Simulation summary

* silicon carbide (space group P6₃mc), N substituting for C at the 30° C-core basal Shockley partial, 4H polytype, Burgers vector 1/3⟨1-100⟩, line along ⟨11-20⟩, glide plane (0001), core structure: glide set, with its core atoms paired along the line, one defect per 12.3 Å of line: DFT-r2SCAN (remark: this method missed its lab check in Si) binding energy to the dislocation (positive if they attract, Fermi level at mid-gap, charge 0 at the core and +1 in the bulk) 1.72 eV, binding energy to the dislocation (positive if they attract, charge +1) 0.42 eV
* vanadium–mercury neutral-atom pair in isolation, lowest-energy state found, classical scattering from the repulsive branch, V incident on Hg at rest, as a function of laboratory energy: scalar-relativistic r2SCAN (remark: not checked against measurements) nuclear stopping cross section (at 125 eV) 187 eV Å², nuclear stopping cross section (at 376 eV) 348 eV Å², nuclear stopping cross section (at 1254 eV) 648 eV Å², nuclear stopping cross section (at 3762 eV) 1050 eV Å²
* H interstitial at SiO₂/4H-SiC interfaces on the two polar faces, 1.6 Å into the amorphous SiO2 from interface 1, the Si face, (0001), of 4H-SiC against SiO2, bonded to 1 O at charge +1, bonded to 1 Si at charge -1: DFT-HSE06 (remark: one site in one model) net spin moment (charge state +1) 0.00 μB, length of the H atom's shortest bond, to O (charge state +1) 1.012 Å, intrinsic atomic orbital (IAO) charge of the H atom (charge state +1) 0.41 e
* CHCHCHCC on Cu(111): rev-vdW-DF2 (remark: this method missed its lab check) formation energy (against CH4(g) and H2(g)) 7.89 eV
* Ru substituting for Al at the Σ5 (210)[001] symmetric tilt grain boundary in L12 Al3Sc, one solute atom per 1.12 nm²: RPBE (remark: not checked against measurements) segregation energy from a substitutional site in bulk Al3Sc (negative if bound) (most stable site) -0.85 eV
* H₂_ads + O_ads -> OH_ads + H_ads on t-MoSi₂(112) (Si-terminated): harmonic transition-state theory on rev-vdW-DF2 (remark: this method missed its lab check on barriers; the surface itself rearranges) log10 of the forward rate constant in s⁻¹ (200 °C, per site at unit coverages) 1.9, log10 of the forward rate constant in s⁻¹ (300 °C, per site at unit coverages) 3.2, log10 of the forward rate constant in s⁻¹ (400 °C, per site at unit coverages) 4.1, log10 of the backward rate constant in s⁻¹ (300 °C, per site at unit coverages) -1.3
* diamond cubic silicon (space group Fd-3m), Cr substitutional, charge -1, spin 3/2, about C3v symmetry, nucleus: Si with 3 Si at 2.32 Å and 1 Cr at 2.43 Å, 2.43 Å from the atom with the most spin: DD-PBE0 on HSE06 geometries net spin on the atom (in its Voronoi cell) 0.014 electrons
* amorphous Si3N4 with 4.3 NH2 and 4.3 NH per nm², carrying the product of Mo(PhEt)2 → Mo(PhEt)* + PhEt, H2 adsorbed, 1.16 nm² supercell: transition-state theory on r2SCAN+rVV10 (remark: not checked against measurements; one patch of a glass that a learned potential made; the precursor's own reaction is doubtful; the slab has a lower form) log10 of the rate constant of molecular desorption in s⁻¹ (350 °C) 13.1, log10 of the rate constant of molecular desorption in s⁻¹ (450 °C) 13.1
* InGaZnO₄ (amorphous, quench rate = 3 K/ps), O atom (bonded to 2 In, 1 Ga and 1 Zn; 3.63 Å from the defect) at interstitial H (charge -1; as a hydroxyl; nearest metals Ga at 2.4 Å, Zn at 2.6 Å, Ga at 2.6 Å, In at 2.7 Å and In at 2.9 Å): DFT-r2SCAN (remark: such values missed their lab check; a learned potential made the glass; metals trap two of the electrons, and in HSE06 such forms are almost never as stable as charge +1; includes a lasting rearrangement of the glass) quadrupole coupling C_Q of ¹⁷O -2.73 MHz, field-gradient asymmetry η 0.25
* rock-salt strontium oxide: r2SCAN+rVV10 with PBEsol's Born charges and ε∞ static dielectric constant (at 0 K) 17.0
* heavily Sb-doped 4H-SiC (P6_3mc) with 2.08% substitution on the Si sublattice (1.0×10²¹ cm⁻³), periodically repeated neutral dopants, h site coordinated by 4 C, r2SCAN lattice constants of the pristine host, site symmetry 3m, no SOC: LAK on r2SCAN geometries (remark: not checked against measurements; another form is close in energy, and other methods may prefer it) band velocity relative to the undoped band's (corrected for the array's band folding, at the Fermi surface) 1, spectral weight kept by the unfolded band (at the Fermi surface) 98 %, share of the band on Sb (at the Fermi surface) 8.0 %, share of the band on the replaced atom before doping (at the Fermi surface) 1.6 %
* amorphous 2:1:2 indium-gallium-zinc oxide, H atom (of a hydroxyl; nearest O at 0.969 and 2.67 Å; its O has In at 2.16 Å (which has 6 O), In at 2.31 Å (6 O)) at interstitial H (charge +1; as a hydroxyl; nearest metals In at 2.6 Å, In at 2.7 Å, Zn at 2.7 Å, Zn at 2.8 Å and Zn at 3.0 Å): LAK on r2SCAN geometries (remark: such values missed their lab check, which had only other elements; a learned potential made the glass) quadrupole coupling C_Q of ²H 0.299 MHz, field-gradient asymmetry η 0.02
* zinc selenide (space group F-43m), (111) CTB, rotation-type twin: PBEsol on r2SCAN geometries (remark: not checked against measurements) fault energy 9.5 mJ/m²
* a 4-atom Sn cluster on TiN(111), with a full layer of NH in the places of the next N, unreacted with the surface: RPBE (remark: the same calculation in r2SCAN+rVV10 missed its lab check; a lower flat form between the capping groups may have been missed; an idealized termination) energy of the heaped or upright form less the flat-lying form 0.28 eV
* first transition state in the aqueous oxidation of the Si-C bond of SiF3-CH3 (a cluster model of a low-k organosilicate) by H2O2, 3 further explicit waters, etchant at 1 mol/L, multistep oxidation; at this point: Si-O forms and H transfer: ωB97M-V/SMD//B3LYP-D4 Si-C Wiberg bond order (bond to the leaving group) 0.78, intrinsic atomic orbital charge on the central Si 1.92 e, intrinsic atomic orbital charge on the leaving C -0.94 e, Si-O Wiberg bond order (forming bond) 0.43
* clean Ru(0001), bis(ethylcyclopentadienyl)ruthenium adsorbed on a full inhibitor layer of 3-hexyne (bound by hexyne → C6H9* + ½ H2; 3.2 per nm²), 1.57 nm² supercell: r2SCAN+rVV10 shortest distance from the molecule's H to an inhibitor's H 2.15 Å, height of the precursor's Ru above the undisturbed layer's top heavy atom 2.7 Å, net Bader charge of the adsorbed molecule 0.01 e
* TiCuSi (space group Pnma), r2SCAN-relaxed structure, b < a < c: DFT-PBEsol product ρλ of resistivity and mean free path (constant mean free path, along a) 12.4 ×10⁻¹⁶ Ω m², product ρλ of resistivity and mean free path (constant mean free path, along b) 24.8 ×10⁻¹⁶ Ω m², product ρλ of resistivity and mean free path (constant mean free path, along c) 23.7 ×10⁻¹⁶ Ω m², product ρλ of resistivity and mean free path (constant mean free path, from the conductivity's mean over directions) 18.4 ×10⁻¹⁶ Ω m²
* CH₂COH on Ir(111): optB88-vdW//rev-vdW-DF2 (remark: the same calculation in rev-vdW-DF2 missed its lab check) formation energy (against CH4(g), H2O(g) and H2(g)) 1.60 eV
* amorphous In-Ga-O with In:Ga = 2:1, In atom (bonded to 5 O; 2.80 Å from the defect) at interstitial H (charge -1; as a hydroxyl; nearest metals Ga at 2.4 Å, In at 2.7 Å, In at 2.8 Å, In at 2.8 Å and In at 3.2 Å): DFT-r2SCAN (remark: not checked against measurements; a learned potential made the glass; it may ionize in a larger cell; metals trap two of the electrons, and in HSE06 such forms are almost never as stable as charge +1; without the cell's charged background, about 0.2 eV higher per unit of positive charge; with the core hole its sign may differ) initial-state In 1s binding-energy shift (relative to its element's mean in the defect-free film) -0.14 eV, initial-state In 1s binding-energy shift (relative to the same atom without the defect) -0.10 eV
* zinc-blende gallium phosphide (space group F-43m), Fe replacing Ga, using elemental reference phases for the atomic chemical potentials: DFT-HSE06 (remark: a hybrid suits this metal reservoir poorly; not checked against measurements) formation energy with Fermi level in mid gap 0.86 eV, most stable charge with Fermi level in mid gap -1 e, formation energy with Fermi level at valence band top (charge 0) 1.31 eV, formation energy with Fermi level at valence band top (charge -1) 1.99 eV, formation energy with Fermi level at valence band top (charge -2) 4.24 eV
* perovskite CaTiO3 with 2 La for Ca and 2 Sc for Ti in 8 formula units, one quasi-random cell, stress-free, space group P1: r2SCAN+rVV10 (remark: not checked against measurements) share of O in the valence band edge 0.95, share of Ti in the conduction band edge 0.93, share of O in the conduction band edge 0.05
* Ir(CH₂CHCH₂)₃–purge–SiHCl₃–purge–H₂–purge sequence for thermal ALD of IrSi on the Si-terminated IrSi(011) substrate (lattice constants b < a < c), doses: 10 Pa for 2 s then 100 Pa for 10 s then 100 Pa for 10 s, with 5 s purges: a mean-field microkinetic model on r2SCAN+rVV10//rev-vdW-DF2 (worse than guessing on published processes) (remark: this model missed its lab check; growth from the precursor alone may be false; the model has no sink for the precursor's carbon, so any that stays limits growth; unlimited, CVD-like growth from an endless supply of gas, off the film's composition, with solid C favoured) net Ir growth per cycle (300 °C) 4.0 atoms/nm², net Si growth per cycle (300 °C) 0.76 atoms/nm², net Ir growth per cycle (400 °C) 52 atoms/nm², net Si growth per cycle (400 °C) 2.2 atoms/nm²
* the second intermediate in the aqueous cleavage of the Si-O bond of SiF3-OSiH3 (a cluster model of SiO2) by HF, 3 further explicit waters, etchant at 1 mol/L, associative path; at this point: adduct: B3LYP-D4/C-PCM Si-O distance (bond to the leaving group) 1.766 Å
* gas-phase reaction Al(MeCp)I2 → AlHI2 + cyclo[C(CH2)CHCHCHCH]: r2SCAN+rVV10//PBE0-D3(BJ) (remark: not checked against measurements) reaction enthalpy at 298 K 214.4 kJ/mol